ωB97X-D3(BJ) predicts that the gas-phase oxidative addition Cu(acac) + N2H4 → Cu(acac)(NH2)2 (acac: acetylacetonate) has a N–N distance of the broken bond in the product of 2.51 Å, a MBO of the cleaved N–N bond in the product of 0.12, a Cu-N distance in the product (new bond) of 1.83 Å, a Mayer bond order of the product's new copper–nitrogen bond of 0.96 and a Hirshfeld charge on Cu in the product of 0.63 e.